Formula	System	Theory	Remark	ΔE_TS (vs. separated reactants) [eV]	Energy barrier with respect to the adsorbed state [eV]	Inhibitor-induced shift in transition-state energy (inhibited minus uninhibited surface, each at its best site) [eV]	ΔE_r for forming the adsorbed products from the non-interacting reactants [eV]	Reaction energy including product desorption, relative to the separated reactants [eV]
amorphous SiO2 surface bearing 4.1 OH groups per nm²	reaction O-H* + RuCp2 → O-Ru(C5H5)* + CpH (RuCp2 = bis(cyclopentadienyl)ruthenium) at a full inhibitor layer of trimethoxy(propyl)silane (bound by Si(nPr)(OMe)3 + H* → SiC5H13O2* + CH4O; 2.8 per nm²), less one molecule per cell,, surface cell area 1.45 nm²	r2SCAN+rVV10	not checked against measurements; one patch of a glass that a learned potential made; the slab has a lower form	1.75	2.48	1.17	0.94	1.96